DFT-PBEsol run on Ta2Ru3 (C2/m) finished: mean atomic volume = 15.1 Å³ per atom